Computed values

Within transition-state theory on optB88-vdW//r2SCAN+rVV10, the reaction [C2H6N]* + Mo(cht)(CO)3 → [C2H6N]Mo(cht)(CO)2* + CO (Mo(cht)(CO)3 = tricarbonyl(cycloheptatriene)molybdenum) at a full inhibitor layer of bis(dimethylamino)dimethylsilane (bound by SiMe2(NMe2)2 → SiC4H12N* + C2H6N*; 1.1 per nm²), less one molecule per cell, on clean TiN(100) (1.78 nm² slab cell, gas phase at 10 Pa) (remark: not checked against measurements; a spectator ligand has slipped on or left its metal; an unconfirmed saddle; other bonds change too; with estimated vibrations) is found to have a log10 of the net rate per site in s⁻¹ at 150 °C, ignoring competing reactions of -19.3, a log10 of the net rate per site in s⁻¹ at 250 °C, ignoring competing reactions of -13.1 and a log10 of the net rate per site in s⁻¹ at 350 °C, ignoring competing reactions of -9.4.